First-principles data

Compound  Space group  Method  Remark  Result  lab value
Cu2Al3  P-3m1  DFT-r2SCAN  metallic, and in good metals electrons carry most of the heat  electronic thermal conductivity LσT at 300 K (Wiedemann–Franz) 110 W/(m K); K/μ 1.81; v$_{l}$ 6.57 km/s; sound velocity v$_{T}$ (shear mode) 3.71 km/s; Debye-averaged speed of sound 4.12 km/s; Θ$_{D}$ 503 K; minimum phonon thermal conductivity 1.3 W/(m K)  -
orthorhombic InRhCa  Pnma  DFT-r2SCAN  metallic, and in good metals electrons carry most of the heat  electronic thermal conductivity LσT at 300 K (Wiedemann–Franz) 40 W/(m K); K/μ 3.16; v$_{l}$ 4.10 km/s; sound velocity v$_{T}$ (shear mode) 1.94 km/s; Debye-averaged speed of sound 2.18 km/s; Θ$_{D}$ 232 K; minimum phonon thermal conductivity 0.57 W/(m K)  -
hexagonal InV$_{4}$C$_{2}$As  P$\bar{6}$m2  DFT-r2SCAN  metallic, and in good metals electrons carry most of the heat  electronic thermal conductivity LσT at 300 K (Wiedemann–Franz) 16 W/(m K); K/μ 1.41; v$_{l}$ 6.71 km/s; sound velocity v$_{T}$ (shear mode) 4.05 km/s; Debye-averaged speed of sound 4.48 km/s; Θ$_{D}$ 574 K; minimum phonon thermal conductivity 1.5 W/(m K)  -
LaAuGa  Imm2  DFT-r2SCAN  metallic, and in good metals electrons carry most of the heat  electronic thermal conductivity LσT at 300 K (Wiedemann–Franz) 17 W/(m K); K/μ 2.11; v$_{l}$ 3.64 km/s; sound velocity v$_{T}$ (shear mode) 1.96 km/s; Debye-averaged speed of sound 2.19 km/s; Θ$_{D}$ 228 K; minimum phonon thermal conductivity 0.52 W/(m K)  -
orthorhombic Y$_{3}$Ge$_{5}$  Fdd2  DFT-r2SCAN  metallic, and in good metals electrons carry most of the heat  electronic thermal conductivity LσT at 300 K (Wiedemann–Franz) 6.0 W/(m K); K/μ 1.69; v$_{l}$ 4.81 km/s; sound velocity v$_{T}$ (shear mode) 2.76 km/s; Debye-averaged speed of sound 3.07 km/s; Θ$_{D}$ 329 K; minimum phonon thermal conductivity 0.74 W/(m K)  -
rhombohedral In$_{2}$Ni$_{3}$S$_{2}$  R$\bar{3}$m  DFT-r2SCAN  metallic, and in good metals electrons carry most of the heat  electronic thermal conductivity LσT at 300 K (Wiedemann–Franz) 29 W/(m K); K/μ 2.13; v$_{l}$ 4.51 km/s; sound velocity v$_{T}$ (shear mode) 2.42 km/s; Debye-averaged speed of sound 2.70 km/s; Θ$_{D}$ 319 K; minimum phonon thermal conductivity 0.82 W/(m K)  -
tetragonal AlGa$_{3}$Ba  I4mm  DFT-r2SCAN  metallic, and in good metals electrons carry most of the heat  electronic thermal conductivity LσT at 300 K (Wiedemann–Franz) 32 W/(m K); K/μ 1.55; v$_{l}$ 4.28 km/s; sound velocity v$_{T}$ (shear mode) 2.52 km/s; Debye-averaged speed of sound 2.79 km/s; Θ$_{D}$ 294 K; minimum phonon thermal conductivity 0.65 W/(m K)  -
AuCu3-type In$_{3}$Sc  -  DFT-r2SCAN  metallic, and in good metals electrons carry most of the heat  electronic thermal conductivity LσT at 300 K (Wiedemann–Franz) 48 W/(m K); K/μ 2.86; v$_{l}$ 3.65 km/s; sound velocity v$_{T}$ (shear mode) 1.78 km/s; Debye-averaged speed of sound 2.00 km/s; Θ$_{D}$ 210 K; minimum phonon thermal conductivity 0.50 W/(m K)  -
orthorhombic In$_{2}$MgBaGe  Imm2  DFT-r2SCAN  metallic, and in good metals electrons carry most of the heat  Wiedemann–Franz estimate of the electron thermal conductivity in PBEsol at 300 K 8.8 W/(m K); K/μ 1.75; v$_{l}$ 3.68 km/s; sound velocity v$_{T}$ (shear mode) 2.09 km/s; Debye-averaged speed of sound 2.33 km/s; Θ$_{D}$ 229 K; minimum phonon thermal conductivity 0.48 W/(m K)  -
YCo3B2  P6/mmm  DFT-r2SCAN  metallic, and in good metals electrons carry most of the heat  electronic thermal conductivity LσT at 300 K (Wiedemann–Franz) 43 W/(m K); K/μ 1.49; v$_{l}$ 7.28 km/s; sound velocity v$_{T}$ (shear mode) 4.33 km/s; Debye-averaged speed of sound 4.80 km/s; Θ$_{D}$ 647 K; minimum phonon thermal conductivity 1.8 W/(m K)  Debye temperature = 573 K (calorimetric, specific heat)
trigonal AlNbTiC  P$\bar{3}$m1  DFT-r2SCAN  metallic, and in good metals electrons carry most of the heat  electronic thermal conductivity LσT at 300 K (Wiedemann–Franz) 36 W/(m K); K/μ 1.34; v$_{l}$ 7.93 km/s; sound velocity v$_{T}$ (shear mode) 4.85 km/s; Debye-averaged speed of sound 5.36 km/s; Θ$_{D}$ 658 K; minimum phonon thermal conductivity 1.7 W/(m K)  -
Hf4CuSi3  Pmm2  DFT-r2SCAN  metallic, and in good metals electrons carry most of the heat  electronic thermal conductivity LσT at 300 K (Wiedemann–Franz) 24 W/(m K); K/μ 1.66; v$_{l}$ 5.18 km/s; sound velocity v$_{T}$ (shear mode) 2.99 km/s; Debye-averaged speed of sound 3.32 km/s; Θ$_{D}$ 384 K; minimum phonon thermal conductivity 0.94 W/(m K)  -
Mg3GaN  Pm-3m  DFT-r2SCAN  metallic, and in good metals electrons carry most of the heat  electronic thermal conductivity LσT at 300 K (Wiedemann–Franz) 55 W/(m K); K/μ 1.37; v$_{l}$ 6.90 km/s; sound velocity v$_{T}$ (shear mode) 4.20 km/s; Debye-averaged speed of sound 4.64 km/s; Θ$_{D}$ 554 K; minimum phonon thermal conductivity 1.4 W/(m K)  -
SrYZn2Ga2  P-3m1  DFT-r2SCAN  metallic, and in good metals electrons carry most of the heat  electronic thermal conductivity LσT at 300 K (Wiedemann–Franz) 23 W/(m K); K/μ 1.36; v$_{l}$ 4.52 km/s; sound velocity v$_{T}$ (shear mode) 2.75 km/s; Debye-averaged speed of sound 3.04 km/s; Θ$_{D}$ 322 K; minimum phonon thermal conductivity 0.70 W/(m K)  -
hexagonal Nb$_{3}$Te$_{4}$  P6$_{3}$/m  r2SCAN+rVV10  metallic, and in good metals electrons carry most of the heat  electronic thermal conductivity at 300 K from the Wiedemann–Franz law (r2SCAN) 1.6 W/(m K); K/μ 1.61; v$_{l}$ 4.10 km/s; sound velocity v$_{T}$ (shear mode) 2.39 km/s; Debye-averaged speed of sound 2.65 km/s; Θ$_{D}$ 266 K; minimum phonon thermal conductivity 0.56 W/(m K)  -
tetragonal Rh$_{5}$Ru  P4/mmm  DFT-r2SCAN  metallic, and in good metals electrons carry most of the heat  electronic thermal conductivity LσT at 300 K (Wiedemann–Franz) 94 W/(m K); K/μ 1.67; v$_{l}$ 6.49 km/s; sound velocity v$_{T}$ (shear mode) 3.75 km/s; Debye-averaged speed of sound 4.16 km/s; Θ$_{D}$ 518 K; minimum phonon thermal conductivity 1.4 W/(m K)  -
Hf4BN3  Pm-3m  DFT-r2SCAN  metallic, and in good metals electrons carry most of the heat  electronic thermal conductivity LσT at 300 K (Wiedemann–Franz) 35 W/(m K); K/μ 1.41; v$_{l}$ 6.10 km/s; sound velocity v$_{T}$ (shear mode) 3.68 km/s; Debye-averaged speed of sound 4.07 km/s; Θ$_{D}$ 528 K; minimum phonon thermal conductivity 1.4 W/(m K)  -
tetragonal In$_{3}$Ti  I4/mmm  DFT-r2SCAN  metallic, and in good metals electrons carry most of the heat  electronic thermal conductivity LσT at 300 K (Wiedemann–Franz) 43 W/(m K); K/μ 1.77; v$_{l}$ 4.33 km/s; sound velocity v$_{T}$ (shear mode) 2.46 km/s; Debye-averaged speed of sound 2.73 km/s; Θ$_{D}$ 295 K; minimum phonon thermal conductivity 0.68 W/(m K)  -
tetragonal Cu$_{2}$PdY$_{3}$  P4/mmm  DFT-r2SCAN  metallic, and in good metals electrons carry most of the heat  electronic thermal conductivity LσT at 300 K (Wiedemann–Franz) 28 W/(m K); K/μ 2.28; v$_{l}$ 4.42 km/s; sound velocity v$_{T}$ (shear mode) 2.33 km/s; Debye-averaged speed of sound 2.60 km/s; Θ$_{D}$ 281 K; minimum phonon thermal conductivity 0.66 W/(m K)  -
ErIr3B2  #191  DFT-r2SCAN  metallic, and in good metals electrons carry most of the heat  electronic thermal conductivity LσT at 300 K (Wiedemann–Franz) 14 W/(m K); K/μ 1.98; v$_{l}$ 5.30 km/s; sound velocity v$_{T}$ (shear mode) 2.91 km/s; Debye-averaged speed of sound 3.25 km/s; Θ$_{D}$ 409 K; minimum phonon thermal conductivity 1.1 W/(m K)  -
hexagonal SnZnMg  P6$_{3}$mc  DFT-r2SCAN  metallic, and in good metals electrons carry most of the heat  electronic thermal conductivity LσT at 300 K (Wiedemann–Franz) 25 W/(m K); K/μ 2.67; v$_{l}$ 3.94 km/s; sound velocity v$_{T}$ (shear mode) 1.97 km/s; Debye-averaged speed of sound 2.21 km/s; Θ$_{D}$ 238 K; minimum phonon thermal conductivity 0.57 W/(m K)  -
CsCl-type TmCd  Pm-3m  DFT-r2SCAN  metallic, and in good metals electrons carry most of the heat  electronic thermal conductivity LσT at 300 K (Wiedemann–Franz) 35 W/(m K); K/μ 2.03; v$_{l}$ 3.41 km/s; sound velocity v$_{T}$ (shear mode) 1.86 km/s; Debye-averaged speed of sound 2.07 km/s; Θ$_{D}$ 212 K; minimum phonon thermal conductivity 0.47 W/(m K)  -
tetragonal Ir$_{2}$RhNb  P4/mmm  DFT-r2SCAN  metallic, and in good metals electrons carry most of the heat  electronic thermal conductivity LσT at 300 K (Wiedemann–Franz) 92 W/(m K); K/μ 1.59; v$_{l}$ 5.96 km/s; sound velocity v$_{T}$ (shear mode) 3.49 km/s; Debye-averaged speed of sound 3.87 km/s; Θ$_{D}$ 470 K; minimum phonon thermal conductivity 1.2 W/(m K)  -
trigonal Ga$_{2}$Mn$_{2}$Si  P$\bar{3}$m1  DFT-r2SCAN  metallic, and in good metals electrons carry most of the heat  Wiedemann–Franz estimate of the electron thermal conductivity in PBEsol at 300 K 20 W/(m K); K/μ 2.13; v$_{l}$ 5.36 km/s; sound velocity v$_{T}$ (shear mode) 2.88 km/s; Debye-averaged speed of sound 3.22 km/s; Θ$_{D}$ 394 K; minimum phonon thermal conductivity 1.0 W/(m K)  -